DFT results

Within HSE06 on r2SCAN+rVV10 geometries, an isolated slab with 6 metal-atom layers built from bulk antipolar Pbca ZrO2 in the (100) orientation (indexed on a 10.1 × 5.3 × 5.1 Å cell, bare) (remark: this method missed its lab check; the k-mesh can miss a band edge) is found to have an IE from the bulk valence band edge (two-face mean) of 8.53 eV.
a free-standing (011) film of 8 cation layers cut from polar orthorhombic (Pca21) Hf0.5Zr0.5O2 (polar axis c, Hf and Zr in alternate planes, at +1.5% biaxial strain, with 1 × (OH⁻ added on the positive face and H⁺ added on the negative face) per 39 Å² cell) was studied in HSE06 on r2SCAN+rVV10 geometries (remark: not checked against measurements; sensitive to the arrangement of H; the k-mesh can miss a band edge), where its ionization energy at the positive polar face equals 7.62 eV, its ionization energy of the negative polar surface equals 5.98 eV, its χ (P⁺ surface) equals 3.02 eV, its EA (negative polar face) equals 1.39 eV and its theoretical VBM–CBM gap (counting any surface states) equals 4.60 eV.
a free-standing (111) slab of polar orthorhombic (Pca21) HfO2 with 8 cation layers (polar axis c, with 4 H2O taken up on each face per 45 Å² cell) was studied in one-shot HSE06 on r2SCAN+rVV10 orbitals and geometries (remark: this method missed its lab check; some molecules are loosely bound and turn easily; sensitive to the arrangement of H; the k-mesh can miss a band edge), where its ionisation potential from the bulk valence band maximum at the positively polarised face equals 5.03 eV and its IP (bulk VBM, P⁻ surface) equals 8.22 eV.